DFT-PBE predicts that TiAg4S4(100) surface (No. 121) (5.9 Å slab) has an electron affinity χ of 4.5 eV.